First-principles data

Task: estimate the HSEsol result for Ba5Ta4S15 (space group P6_3/mmc).
Answer: atomic volume 23.7 Å^3/atom